Calculated properties

Calculations on RbCaMnCl6 (C2) with r²SCAN+U+rVV10 yield a net magnetic moment μ of 0.44 μ_B/atom. With DFT-r2SCAN, we obtain for Ti8Bi2Sb (C2/m) a net magnetic moment μ of 0.00 μ_B/atom. Calculations on CsPuMo2O8 (P-3m1) with DFT-r2SCAN yield a net magnetic moment μ of 0.42 μ_B/atom. With DFT-r2SCAN, we obtain for La2Mn2Ge2C (C2/m) a net magnetic moment μ of 0.00 μ_B/atom. With r²SCAN+rVV10, we obtain for CsLi2PuBr6 (R3) a net magnetic moment μ of 0.50 μ_B/atom. With r²SCAN+U, we obtain for CeU4O10 (I4/mmm) a net magnetic moment μ of 0.53 μ_B/atom. Calculations on Y3Co (C2/m) with DFT-r2SCAN yield a net magnetic moment μ of 0.14 μ_B/atom. Calculations on PbInPuCl6 (P-31c) with r²SCAN+rVV10 yield a net magnetic moment μ of 0.56 μ_B/atom. Calculations on Fr2TlVF6 (R-3m) with r²SCAN+U yield a net magnetic moment μ of 0.20 μ_B/atom. With r²SCAN+U, we obtain for YbU(BO3)2 (R-3) a net magnetic moment μ of 0.20 μ_B/atom. With r²SCAN+rVV10, we obtain for Tl3RhPa2Se6 (C2/m) a net magnetic moment μ of 0.14 μ_B/atom. With DFT-r2SCAN, we obtain for TlNiPu2S4 (Cmcm) a net magnetic moment μ of 0.00 μ_B/atom. With DFT-r2SCAN, we obtain for MnFe2Ir (I4/mmm) a net magnetic moment μ of 0.60 μ_B/atom. Calculations on PuBi2 (Cmcm) with r²SCAN+rVV10 yield a net magnetic moment μ of 0.00 μ_B/atom. With DFT-r2SCAN, we obtain for Zr2Ni5Rh (Pbam) a net magnetic moment μ of 0.04 μ_B/atom. With r²SCAN+rVV10, we obtain for Tl2BaPaSe4 (P2/m) a net magnetic moment μ of 0.12 μ_B/atom. With DFT-r2SCAN, we obtain for AmB4O7 (Pmn21) a net magnetic moment μ of 0.58 μ_B/atom. With r²SCAN+rVV10, we obtain for PaSbTe (P4/nmm) a net magnetic moment μ of 0.00 μ_B/atom. With DFT-r2SCAN, we obtain for Ti3NiAl2C (Fd-3m) a net magnetic moment μ of 0.00 μ_B/atom. With r²SCAN+rVV10, we obtain for Cu2MnSnTe4 (I-42m) a net magnetic moment μ of 0.00 μ_B/atom. Calculations on Mn4GaC2As (P-6m2) with DFT-r2SCAN yield a net magnetic moment μ of 0.00 μ_B/atom. Calculations on Ti2CrGa (P4/mmm) with DFT-r2SCAN yield a net magnetic moment μ of 0.00 μ_B/atom. Calculations on Ca2FeGaO5 (Pnma) with r²SCAN+U yield a net magnetic moment μ of 0.00 μ_B/atom. With r²SCAN+rVV10, we obtain for Na2CuHgBr6 (P1) a net magnetic moment μ of 0.00 μ_B/atom. Calculations on Y2Co2AlSn3 (Cm) with DFT-r2SCAN yield a net magnetic moment μ of 0.00 μ_B/atom. Calculations on SrEuGe2N4 (I-4) with DFT-r2SCAN yield a net magnetic moment μ of 0.88 μ_B/atom. Calculations on NiRhPt2 (P4/mmm) with DFT-r2SCAN yield a net magnetic moment μ of 0.69 μ_B/atom. Calculations on MgZrCoPt (F-43m) with DFT-r2SCAN yield a net magnetic moment μ of 0.00 μ_B/atom. Calculations on MoFePt4 (C2/m) with DFT-r2SCAN yield a net magnetic moment μ of 0.00 μ_B/atom. With DFT-r2SCAN, we obtain for HfTi2Fe3 (P4/mmm) a net magnetic moment μ of 0.00 μ_B/atom. Calculations on Fe3Pd4Cu (I4/mmm) with DFT-r2SCAN yield a net magnetic moment μ of 1.39 μ_B/atom. Calculations on RbBiCu2F8 (I422) with DFT-r2SCAN yield a net magnetic moment μ of 0.00 μ_B/atom.